Calculated properties

Compound & Space group & System & Method & Remark & Result \\
\hline
Bi4MnS7 & C2/m & - & r2SCAN & - & computed band-gap energy 1.1 eV \\
ScGa(BO$_{3}$)$_{2}$ (10$\bar{1}$1) surface & R$\bar{3}$ & top layer half a plane of Ga, then O, from the bulk band edges & HSE06 & - & VBM depth below vacuum 9.5 eV \\
Mo$_{3}$SSe$_{3}$ & R$\bar{3}$ & randomly mixed alloy & r2SCAN & - & average volume per atom 21 Å³ per atom \\
Dy(IO$_{3}$)$_{3}$ & P2$_{1}$/c & O monovacancy (VO), site 4e at 0.22 0.21 0.82, in equilibrium with the phases into which the crystal would decompose & r²SCAN with HSE06 band edges & further charges may be stable & formation energy E$_{f}$ of the defect with charge +2 for a Fermi level at the top of the valence band -2.01 eV; formation energy E$_{f}$ of the defect with charge +1 for a Fermi level at the top of the valence band -0.36 eV; formation energy E$_{f}$ of the defect with charge 0 for a Fermi level at the top of the valence band 1.71 eV \\
BaBi$_{2}$O$_{4}$ & C2/m & F substitutional on O (FO), site 4i at 0.34 0 0.58 & r²SCAN+rVV10 with HSE06 band edges & - & photoluminescence linewidth at 300 K for recombination of a valence-band hole with the defect in charge state -1 0.47 eV \\
Cu2Zn0.375Mg0.625SiS4 & Pmn21 & random alloy & HSE06 & - & computed band-gap energy 2.8 eV \\
Ba$_{3}$FeIr$_{2}$O$_{9}$ (10$\bar{1}$1) surface & P6$_{3}$/mmc & top layer BaO, then BaO & r2SCAN & - & electron work function 3.0 eV \\
BaSr$_{4}$Au$_{2}$O$_{8}$ & I4/mmm & K substitutional on Ba (KBa) & r²SCAN with HSE06 band edges & further charges may be stable & ε(0/1−) − E$_{v}$ 0.58 eV; E$_{c}$ − ε(0/1−) 2.44 eV \\
MnAl6 & Cmcm & dilute Au solute & r2SCAN & it replaces Al; with a chemical potential of 0.0 eV for the replaced atom & solution enthalpy referenced to the pure solute element -0.42 eV \\
ZnS (10$\bar{1}$0) surface & P3m1 & top layer Zn$_{3}$S$_{3}$, then Zn$_{3}$S$_{3}$ and, on the other side, top layer Zn$_{2}$S$_{2}$, then Zn$_{3}$S$_{3}$ & r2SCAN & - & mean specific surface energy 0.83 J m-2; filled surface-state level above E$_{v}$ 2.32 eV; energy of the lowest unoccupied surface state below the CBM 0.28 eV; mean direction-averaged surface stress (tensile positive) -0.1 N/m \\
BaRh$_{2}$Si$_{9}$ (021) surface & C2/c & top layer Ba (out of BaRh), then Si, Rh (out of BaRh) and Si, from the bulk band edges & HSE06 & - & electron affinity 2.8 eV \\
ZnAs2 & P21/c & O on As's site, site 4e at 0.07 0.74 0.89 & r²SCAN with HSE06 band edges & - & unpaired-spin count for q = +1 0.00; unpaired-spin count for q = 0 1; unpaired-spin count for q = -1 0.00 \\
MgF2 & Pbcn & F vacancy & DD-RSH-CAM & - & ε(1+/0) − E$_{v}$ 10.60 eV; E$_{c}$ − ε(1+/0) 3.75 eV; ε(0/1−) − E$_{v}$ 11.82 eV; E$_{c}$ − ε(0/1−) 2.53 eV \\
Hf$_{5}$B$_{6}$ (010) surface & Cmmm & top layer Hf, then B and B & r2SCAN & - & electron work function 3.5 eV \\
KCuNpS3 & Cmcm & (010) surface, ending in K over 2 S, from the bulk band edges & r2SCAN & - & electron affinity 2.1 eV \\
Ba$_{3}$Sc$_{4}$O$_{9}$ (01$\bar{1}$2) surface & R$\bar{3}$m & top layer BaO, then O, from the bulk band edges & r2SCAN & - & electron affinity 0.3 eV \\